With LDA, we obtain for a neutral Ni monovacancy in B2 Mg2 Ni1 Rh5 (P4/mbm) (40-atom cell) (remark: doubtful) a net spin magnetization integrated over the cell of 2.698 Bohr magnetons.
With PBEsol, we obtain for Rb substituting for Sr in tetragonal SrHfO3 (I4/mcm) (1 in 8) (remark: doubtful) a net spin magnetization integrated over the cell of 0.162 Bohr magnetons and a maximum site-projected spin moment of 0.010 Bohr magnetons.
With r²SCAN, we obtain for a neutral Cr-on-Na antisite in Cr1 Na2 O4 (I4̄2m) (28-atom cell) a net spin magnetization integrated over the cell of 5 Bohr magnetons and a maximum site-projected spin moment of 2.695 Bohr magnetons.
Calculations on a Ta atom occupying a Mo lattice site in wolframite-type ZnMoO₄ (1 in 4) with PBEsol (remark: doubtful: the moment doesn't fit the electron count, so bands are partly filled on this k-mesh) yield a net spin magnetization integrated over the cell of 0.867 Bohr magnetons and a maximum site-projected spin moment of 0.108 Bohr magnetons.
Calculations on a Zn atom occupying a Si lattice site (site 1 of 2) in Fe1 Si2 (Cmce) (1 in 16) with vdW-DF2 (remark: doubtful: the moment doesn't fit the electron count, so bands are partly filled on this k-mesh) yield a net spin magnetization integrated over the cell of 1.019 Bohr magnetons and a maximum site-projected spin moment of 0.581 Bohr magnetons.
Calculations on an Ir atom occupying a Si lattice site (site 1 of 2) in keatite (SiO₂) (1 in 12) with PBEsol (remark: doubtful: the run may have ended in a false, metastable or unconverged electronic or spin state) yield a net spin magnetization integrated over the cell of 1 Bohr magnetons and a maximum site-projected spin moment of 0.460 Bohr magnetons.
With AM05, we obtain for Co6 Ge5 Mn6 W1 (P6̄2m) (far pair) (remark: doubtful: the cell, or its vacuum, may be too small for this result) a net spin magnetization integrated over the cell of 29.25 Bohr magnetons.
Calculations on a Mn atom occupying an Ag lattice site (site 1 of 3) in Ag6 Nb1 Ta1 Te8 (P4̄m2) (1 in 12) with PBEsol+SOC yield a net spin magnetization integrated over the cell of 3.998 Bohr magnetons, a maximum site-projected spin moment of 3.678 Bohr magnetons and a largest orbital moment magnitude on any atom of 0.014 Bohr magnetons.
With PBEsol, we obtain for a neutral Au monovacancy in Au1 K1 P1 Rb1 (Amm2) (32-atom cell) (remark: doubtful) a net spin magnetization integrated over the cell of 0.076 Bohr magnetons and a maximum site-projected spin moment of 0.017 Bohr magnetons.
With PBEsol, we obtain for a F atom occupying an O lattice site (5-fold site) in Ba3 Ge2 Ni1 O8 (P3̄m1) (1 in 16) a net spin magnetization integrated over the cell of 3 Bohr magnetons and a maximum site-projected spin moment of 1.351 Bohr magnetons.
With LDA, we obtain for a neutral Ge-on-Cl antisite (site 2 of 2) in Cl6 Ge1 Li2 Pb1 (R3) (40-atom cell) a net spin magnetization integrated over the cell of 0.999 Bohr magnetons and a maximum site-projected spin moment of 0.287 Bohr magnetons.
With HSE06, we obtain for a Fe atom occupying a Nb lattice site in Nb3 S4 (P6₃/m) (8.33% Fe) a net spin magnetization integrated over the cell of 3.272 Bohr magnetons and a maximum site-projected spin moment of 3.270 Bohr magnetons.
Calculations on an In atom occupying a Mn lattice site in Cl6 Mn1 Sn1 Tl2 (R3̄) (1 in 4) with OFR2 (remark: not the ground state; doubtful: the moment doesn't fit the electron count, so bands are partly filled on this k-mesh) yield a net spin magnetization integrated over the cell of 15 Bohr magnetons and a maximum site-projected spin moment of 4.442 Bohr magnetons.
With r²SCAN+rVV10, we obtain for a Sb atom occupying a Mn lattice site in Mn1 O6 Y2 Zn1 (C2/m) (1 in 4) a net spin magnetization integrated over the cell of 10 Bohr magnetons and a maximum site-projected spin moment of 3.382 Bohr magnetons.
With BEEF-vdW, we obtain for As substituting for Ge in Mn3Cu4Ge2 (P-62m) (1 in 6) (remark: doubtful) a net spin magnetization integrated over the cell of 28.71 Bohr magnetons.
With TM, we obtain for a Cd atom occupying a Si lattice site in zircon (ZrSiO₄) (1 in 6) a net spin magnetization integrated over the cell of 1.999 Bohr magnetons and a maximum site-projected spin moment of 0.433 Bohr magnetons.
Calculations on a Hf atom occupying a vanadium lattice site in Cu1 Mg1 O4 V1 (Cmcm) (1 in 4) with r²SCAN yield a net spin magnetization integrated over the cell of 1 Bohr magnetons and a maximum site-projected spin moment of 0.263 Bohr magnetons.
With LDA, we obtain for a W atom occupying an In lattice site in β-InSe (1 in 16) (remark: doubtful: the moment doesn't fit the electron count, so bands are partly filled on this k-mesh) a net spin magnetization integrated over the cell of 0.576 Bohr magnetons and a maximum site-projected spin moment of 0.437 Bohr magnetons.
With r²SCAN+rVV10, we obtain for a neutral O monovacancy in Ir1 O4 Rb4 (C2/m) (36-atom cell) a net spin magnetization integrated over the cell of 8 Bohr magnetons and a maximum site-projected spin moment of 1.318 Bohr magnetons.
With r²SCAN+rVV10, we obtain for a W atom occupying a vanadium lattice site in Cl6 K1 V1 (F4̄3m) (1 in 4) a net spin magnetization integrated over the cell of 1 Bohr magnetons and a maximum site-projected spin moment of 0.334 Bohr magnetons.
With HSE06, we obtain for a Br atom occupying a S lattice site in Ge1 Mn2 S4 (I4₁/amd) (1 in 16) a net spin magnetization integrated over the cell of 34.13 Bohr magnetons and a maximum site-projected spin moment of 4.233 Bohr magnetons.
With r²SCAN, we obtain for a Ge atom occupying a N lattice site in C1 Cd1 N2 (R3̄m) (3.85% Ge) a net spin magnetization integrated over the cell of 1 Bohr magnetons and a maximum site-projected spin moment of 0.084 Bohr magnetons.
With optPBE-vdW, we obtain for a neutral O monovacancy (next to 2 In and 1 Sb) in In2 Mo1 O8 Sb1 (Cmmm) (24-atom cell) (remark: not the ground state; doubtful: the moment doesn't fit the electron count, so bands are partly filled on this k-mesh) a net spin magnetization integrated over the cell of 1.783 Bohr magnetons and a maximum site-projected spin moment of 0.677 Bohr magnetons.
With r²SCAN, we obtain for a Pt atom occupying a Co lattice site in Al11 Co1 (P3̄m1) (1 in 4) (remark: doubtful) a net spin magnetization integrated over the cell of 2.7 Bohr magnetons.